compound & case & functional & remark & result \\
\hline
(2×1)-reconstructed Si(100) carrying one H on every dimer atom & etch step (*Si)Si(OH)3 + H2O(g) + H2O(g) → *SiH + H2O(g) + Si(OH)4(g) (H2O breaking the last Si-Si back bond, with a second H2O as the proton's relay; once the site has reacted with 2 H2O), surface area of 1.18 nm² per cell & r2SCAN+rVV10 & - & d_Si-H (new bond, product) 1.48 angstrom \\
a-InGaZnO4 & Ga atom (neighbours O at 1.86, 1.87, 1.91 and 2.19 Å; H at 1.66 Å; nearest metal Zn at 3.03 Å; 1.66 Å from the defect) at an O vacancy holding one H (charge -1; as H on metal; the missing O was bonded to 2 In and 1 Zn; nearest metals In at 1.8 Å, In at 1.9 Å, Zn at 2.2 Å, Ga at 2.8 Å and Ga at 3.0 Å) & r²SCAN & such values missed their lab check; a learned potential made the glass; the structure isn't a minimum in HSE06; it may ionize in a larger cell; metals trap two of the electrons, and in HSE06 such forms are almost never as stable as charge +1; the sign means little, as η is near 1 & ⁷¹Ga QCC (C_Q) 10.1 MHz; EFG tensor asymmetry 0.94 \\